{"formula": "bare Ru(0001) versus methylated amorphous SiO2 (a model of SiOCH), with 2.8 Si-CH3 and 1.4 OH per nm²", "case": "initial uptake of dicarbonyl(cyclopentadienyl)(ethyl)ruthenium after the inhibitor aniline (100 Pa; a full layer wherever it stays), precursor at 10 Pa", "xc": "transition-state theory on r²SCAN+rVV10 (no better than guessing on published processes)", "remark": "this method missed its lab check on sticking probabilities; first steps on ideal surfaces, not a film's selectivity; one patch of a glass that a learned potential made; the slab may have a lower form; this approach missed its lab check on selectivity; uptake on Ru(0001) may be too high; uptake on SiOCH is rough", "log10 of the Ru(0001)/SiOCH uptake rate ratio at 150 °C": 15.0, "log10 of the Ru(0001)/SiOCH uptake rate ratio at 250 °C": 12.3, "log10 of the Ru(0001)/SiOCH uptake rate ratio at 350 °C": 10.4}
{"formula": "gas-phase reaction Sb(OH)2 → Sb(OH) + OH", "xc": "CCSD(T)//PBE0-D3(BJ)", "remark": "not checked against measurements", "ΔH_diss(298 K) of the bond [kJ/mol]": 327.8}
{"formula": "amorphous In-Ga-Zn oxide (In:Ga:Zn = 4:1:1)", "case": "nearest metal to an H on metal at interstitial H (charge -1)", "xc": "HSE06 on r²SCAN geometries", "remark": "such values missed their lab check, which had only other elements; a learned potential made the glass; some sites aren't minima in HSE06; some sites include a lasting rearrangement of the glass; most sites probably have a lower form", "site-averaged magnitude of C_Q for ¹¹⁵In (11 sites with In in that position) [MHz]": 271, "lowest absolute value of C_Q(¹¹⁵In) across 11 sites occupied by indium [MHz]": 176, "largest ¹¹⁵In NMR quadrupolar coupling magnitude C_Q among 11 sites where the atom in question is indium [MHz]": 397, "spread (1 s.d.) in the absolute value of the nuclear quadrupole coupling constant C_Q of ¹¹⁵In among 11 sites where the atom is indium [MHz]": 66, "size of the quadrupole coupling C_Q of ¹¹⁵In (mean over the 5 sites where it's bonded to 4 O and 1 H) [MHz]": 248, "size of the quadrupole coupling C_Q of ¹¹⁵In (mean over the 6 sites where it's bonded to 5 O and 1 H) [MHz]": 291}
{"formula": "amorphous HfO₂ surface bearing 6.7 OH groups per nm²", "case": "reaction Hf(NMe2)4 → HfC8H24N4(H)* (in which the surface's O-H bond parts, with what it took from the surface in brackets; Hf(NMe2)4 = tetrakis(dimethylamido)hafnium) at a full inhibitor layer of (dimethylamino)trimethylsilane (bound by SiMe3(NMe2) + H* → SiC3H9* + C2H7N; 2.5 per nm²), less one molecule per cell,, surface cell area 1.19 nm², p = 10 Pa", "xc": "transition-state theory on ωB97M-V//r²SCAN+rVV10", "remark": "not checked against measurements; from a constrained structure, not a true saddle; one patch of a glass that a learned potential made; the product can fall back, so it assumes a further step that takes 1 s; with estimated vibrations", "lg(r_net / s⁻¹) per site, competing pathways excluded, T = 150 °C": -3.9, "lg(r_net / s⁻¹) per site, competing pathways excluded, T = 250 °C": -7.1, "lg(r_net / s⁻¹) per site, competing pathways excluded, T = 350 °C": -9.3}
{"formula": "InGaZnO₄", "sg": "P2/m", "case": "vacancy on the O sublattice next to a Si-for-Ga substitution, ordered cation arrangement, at the O site with 1 Ga and 3 In nearest neighbours, mean distance 2.15 Å, net magnetization 1 μB in charge state +2 and 0 μB in charge state +1, metastable structure in charge state +1", "xc": "HISS", "remark": "one charge is never the lowest (negative U); the pair isn't bound at some charges; this method missed its lab check", "transition level ε(+2/+1) measured from the VBM [eV]": 3.34, "transition level ε(+2/+1) measured down from the CBM [eV]": 0.70}
{"formula": "asymmetric 53° grain boundary (-3 -15 1)/(-1 -15 3) in C49 ZrSi2", "xc": "r2SCAN", "remark": "a lower structure may exist", "largest interstitial site radius, center to nearest nucleus [Å]": 2.37}
{"formula": "SiH₃Cl adsorbed on the Co/Si-terminated CoSi₂(110) surface", "xc": "r²SCAN+rVV10//rev-vdW-DF2", "remark": "the same calculation in rev-vdW-DF2 missed its lab check; some starts fell apart, so it may be short-lived", "adsorption energy, with more negative values meaning stronger binding [eV]": -0.51, "formation energy relative to SiH₄(g), HCl(g) and H₂(g) [eV]": -1.30}
{"formula": "alpha-Ga2O3", "sg": "R-3c", "case": "interstitial Cl, with the pure elements as reservoirs", "xc": "HSE06", "remark": "a lower state may be missing; not checked against measurements", "formation energy with the Fermi level at midgap [eV]": 6.26, "defect charge state q (E_F at midgap) [e]": 1, "defect formation energy of the +3 charge state for E_F at the valence band edge [eV]": 1.11, "defect formation energy of the +1 charge state for E_F at the valence band edge [eV]": 3.94}
{"formula": "reaction Ru(CH2CHCH2)2(cod)(g) + 14 HCOOH(g) → Ru(s) + 28 CO(g) + 25 H2(g)", "case": "cod: 1,5-cyclooctadiene", "xc": "ωB97M(2) with measured sublimation enthalpies", "remark": "the same calculation in ωB97M-V missed its lab check", "enthalpy change of the reaction at 298 K [eV]": 21.51}
{"formula": "amorphous InGaZnO_x (In/Ga/Zn molar ratio 2/1/2)", "case": "O atom (bonded to 1 In, 1 Ga and 2 Zn; 3.51 Å from the defect) at an O vacancy (charge +2; the missing O was bonded to 2 In and 1 Zn; nearest metals In at 2.1 Å, In at 2.4 Å, Zn at 2.7 Å, Ga at 3.1 Å and Zn at 3.4 Å)", "xc": "r2SCAN", "remark": "such values missed their lab check; a learned potential made the glass", "¹⁷O quadrupolar coupling constant C_Q [MHz]": -1.41, "quadrupolar asymmetry parameter η_Q": 0.21}
{"formula": "clean (111) surface of iridium", "case": "O atom (in MoO2; bonded to Mo) of the adsorbed product of the step MoO2Cl* → MoO2* + Cl* (earlier: MoO2Cl2 dissociates at its bond to Cl), surface coverage 0.98 nm⁻²", "xc": "RPBE ΔSCF on r²SCAN+rVV10 geometries", "remark": "its lab check passed, but had no case like this; the product may have lower forms", "E_B(O 1s) (E_F = 0, calibrated to one experimental line) [eV]": 529.11}
{"formula": "a single Cu adatom on W(110)", "xc": "transition-state theory on RPBE with r²SCAN+rVV10's prefactor", "remark": "the same calculation in r2SCAN+rVV10 missed its lab check on barriers", "hop frequency per pathway in the easiest direction at 25 °C [s⁻¹]": 3.5e+07, "hop frequency per pathway in the easiest direction at 100 °C [s⁻¹]": 2.6e+08, "hop frequency per pathway in the easiest direction at 250 °C [s⁻¹]": 2.6e+09, "hop frequency per pathway in the easiest direction at 400 °C [s⁻¹]": 9.4e+09}